First-principles data

Crystal & Symmetry & System & Method & Result \\
\hline
MnFe$_3$ & C2/m & uniaxial [100] strain of +1.5%, laterally clamped & LDA & average nearest-neighbor distance ⟨d$_{NN}$⟩ 2.394 Å; shortest bond length from Fe to its first coordination sphere 2.393 Å; distance from iron to the furthest atom in its first coordination sphere 2.431 Å \\
AlPS4 & P-42c & +3% biaxial strain in the (001) plane, other dimensions held & PBE+D3(BJ) & average nearest-neighbor distance ⟨d$_{NN}$⟩ 2.116 Å; shortest bond length from P to its first coordination sphere 2.082 Å; distance from phosphorus to the furthest atom in its first coordination sphere 2.082 Å \\
GaAlNP & Pm & [010], [100] shear strain component = +6.75% & PBEsol & average nearest-neighbor distance ⟨d$_{NN}$⟩ 2.036 Å; shortest bond length from N to its first coordination sphere 1.885 Å; distance from nitrogen to the furthest atom in its first coordination sphere 2.163 Å \\
In$_4$Al$_2$N$_3$P$_3$ & Cm & [010], [100] shear strain component = +4.5% & PBE & average nearest-neighbor distance ⟨d$_{NN}$⟩ 2.139 Å; shortest bond length from Al to its first coordination sphere 1.881 Å; distance from aluminum to the furthest atom in its first coordination sphere 2.003 Å \\
Co$_2$FeAl & Fm$\bar{3}$m & with the lattice vectors of Co$_2$FeSi & PBE & average nearest-neighbor distance ⟨d$_{NN}$⟩ 2.434 Å; average of the 8 shortest interatomic distances from the Al site 2.434 Å \\
Pt3S4Se2 & P-3m1 & +3% biaxial strain in the (0001) plane, other dimensions held & rVV10 & average nearest-neighbor distance ⟨d$_{NN}$⟩ 2.504 Å; shortest bond length from S to its first coordination sphere 2.482 Å; distance from sulfur to the furthest atom in its first coordination sphere 2.495 Å \\
tetragonal PbTiO3 & P4mm & +2% biaxial strain in the (001) plane, other dimensions held & PBEsol & average nearest-neighbor distance ⟨d$_{NN}$⟩ 2.008 Å; shortest bond length from Pb to its first coordination sphere 2.506 Å; distance from lead to the furthest atom in its first coordination sphere 2.848 Å \\
GaB$_3$N$_2$P$_2$ & P$\bar{6}$m2 & with the lattice vectors of AlB$_3$N$_2$P$_2$ & rev-vdW-DF2 & average nearest-neighbor distance ⟨d$_{NN}$⟩ 1.770 Å; average of the 3 shortest interatomic distances from the Ga site 1.769 Å \\
Ge$_7$Si$_5$ & Cm & [001], [010] shear strain component = +1.5% & PBEsol & average nearest-neighbor distance ⟨d$_{NN}$⟩ 2.390 Å; shortest bond length from Ge to its first coordination sphere 2.395 Å; distance from germanium to the furthest atom in its first coordination sphere 2.466 Å \\
RbVBr$_3$ & P6$_3$/mmc & with the lattice vectors of RbVCl$_3$ & PBE & average nearest-neighbor distance ⟨d$_{NN}$⟩ 2.793 Å; average of the 2 shortest interatomic distances from the Br site 2.598 Å \\
Ca$_3$PSb & Pmm2 & -2.25% (010) biaxial strain, out-of-plane dimension fixed & PBEsol & average nearest-neighbor distance ⟨d$_{NN}$⟩ 2.865 Å; shortest bond length from P to its first coordination sphere 2.807 Å; distance from phosphorus to the furthest atom in its first coordination sphere 2.843 Å \\
wurtzite MgTe & - & +2% (0001) biaxial strain, out-of-plane dimension fixed & PBE & average nearest-neighbor distance ⟨d$_{NN}$⟩ 2.849 Å; shortest bond length from Mg to its first coordination sphere 2.849 Å; distance from magnesium to the furthest atom in its first coordination sphere 2.858 Å \\
WTiO$_4$ & Cmmm & +3% (010) biaxial strain, out-of-plane dimension fixed & r2SCAN & average nearest-neighbor distance ⟨d$_{NN}$⟩ 2.015 Å; shortest bond length from O to its first coordination sphere 2.006 Å; distance from oxygen to the furthest atom in its first coordination sphere 2.033 Å \\
ordered Ge$_{2.5}$Si$_{0.5}$N$_4$ & R$\bar{3}$m & +3% (0001) biaxial strain, out-of-plane dimension fixed & PBE & average nearest-neighbor distance ⟨d$_{NN}$⟩ 1.960 Å; shortest bond length from N to its first coordination sphere 1.899 Å; distance from nitrogen to the furthest atom in its first coordination sphere 2.038 Å \\
ordered LaSe$_{0.75}$S$_{0.25}$ & Pm$\bar{3}$m & with the lattice vectors of Lu$_4$Se$_3$S & PBE & average nearest-neighbor distance ⟨d$_{NN}$⟩ 2.789 Å; average of the 6 shortest interatomic distances from the La site 2.789 Å \\
HfZrNb2O8 & Pmm2 & +1% biaxial strain in the (001) plane, other dimensions held & PBEsol & average nearest-neighbor distance ⟨d$_{NN}$⟩ 2.055 Å; shortest bond length from Nb to its first coordination sphere 2.027 Å; distance from niobium to the furthest atom in its first coordination sphere 2.386 Å \\
Nb$_4$As$_2$O & P$\bar{6}$m2 & with the lattice vectors of Nb$_4$P$_2$O & PBEsol & average nearest-neighbor distance ⟨d$_{NN}$⟩ 2.243 Å; average of the 6 shortest interatomic distances from the As site 2.534 Å \\
Mg$_2$PtAg & P4/mmm & [100], [001] shear strain component = +3.6% & PBEsol & average nearest-neighbor distance ⟨d$_{NN}$⟩ 2.725 Å; shortest bond length from Mg to its first coordination sphere 2.689 Å; distance from magnesium to the furthest atom in its first coordination sphere 3.274 Å \\
ordered Mg$_{0.5}$Zn$_{0.5}$O & R$\bar{3}$m & uniaxial [0001] strain of -3%, laterally clamped & PBEsol & average nearest-neighbor distance ⟨d$_{NN}$⟩ 2.091 Å; shortest bond length from O to its first coordination sphere 2.081 Å; distance from oxygen to the furthest atom in its first coordination sphere 2.119 Å \\
Hf$_3$ZrS$_5$Se$_3$ & Cm & +1% (100) biaxial strain, out-of-plane dimension fixed & r2SCAN+D3(BJ) & average nearest-neighbor distance ⟨d$_{NN}$⟩ 2.582 Å; shortest bond length from Zr to its first coordination sphere 2.563 Å; distance from zirconium to the furthest atom in its first coordination sphere 2.694 Å \\
ScZnInO$_4$ & R3m & [0001], [11$\bar{2}$0] shear strain component = +4.5% & PBEsol & average nearest-neighbor distance ⟨d$_{NN}$⟩ 2.024 Å; shortest bond length from O to its first coordination sphere 1.958 Å; distance from oxygen to the furthest atom in its first coordination sphere 2.244 Å \\
ZnTa$_2$O$_6$ & P4$_2$/mnm & uniaxial [110] strain of -2.4%, laterally clamped & PBE & average nearest-neighbor distance ⟨d$_{NN}$⟩ 1.997 Å; shortest bond length from O to its first coordination sphere 1.973 Å; distance from oxygen to the furthest atom in its first coordination sphere 2.167 Å \\
PbMn$_5$SeTe$_5$ & P3m1 & with the lattice vectors of PbMg$_5$SeTe$_5$ & PBE & average nearest-neighbor distance ⟨d$_{NN}$⟩ 2.779 Å; average of the 4 shortest interatomic distances from the Mn site 2.773 Å \\
InCu$_7$O$_4$ & C2/m & uniaxial [001] strain of +1%, laterally clamped & PBE & average nearest-neighbor distance ⟨d$_{NN}$⟩ 1.915 Å; shortest bond length from In to its first coordination sphere 2.572 Å; distance from indium to the furthest atom in its first coordination sphere 2.572 Å \\